DFT results

## H_i in an Ru(0001)/a-Al2O3/Ru(0001) stack, distance 3.4 Å to the electrode's outermost atomic plane, interface 1, in the a-Al2O3 layer, 10.5×10¹³ cm⁻²
HSE06 results
remark: one site in one model; run without spin; only one void was searched; not checked against measurements
E_f(E_F,electrode) relative to molecular H2: 0.35 eV

## substitutional Al_Ta in the a-Ta2O5-based stack between TiN(001) electrodes, O excess 5.2 nm⁻², 2.8 angstrom from the electrode's outer atomic plane at interface no. 1, bonding partners 1 N and 6 O, 8.6×10¹³ per square centimetre
LAK results
remark: one site in one model; includes a wider rearrangement of the stack; not checked against measurements
formation energy at the electrode's Fermi level (against fcc Al and bcc Ta): 0.82 eV

## La on Si's site in a stack of amorphous HfO2 and amorphous SiO2 between TiN(001) electrodes with 1.7 more O per nm², 3.5 Å from the electrode's outer plane at interface 2 (with the amorphous SiO2), in the amorphous SiO2, at a site bonded to 4 O, 8.6×10¹³ per cm²
PBEsol results
remark: one site in one model; the defect moves or rebonds away from this site; includes another atom's leaving its site; not checked against measurements
formation energy at the electrode's Fermi level (against double hcp La and Si): -0.91 eV

## N on O's site in a stack of amorphous HfO2 between TiN(001) electrodes, 4.5 Å from the electrode's outer plane at interface 1, in the amorphous HfO2, at a site bonded to 3 Hf, 8.6×10¹³ per cm²
r2SCAN results
remark: one site in one model; the defect moves or rebonds away from this site; includes a wider rearrangement of the stack; not checked against measurements
formation energy at the Fermi energy of the electrode, using N2 and O2 molecules as chemical potential references: 2.88 eV